Calculated properties

[r2SCAN+rVV10] LaBaO2Cl (space group P4mm): E_form = -3.29 eV/atom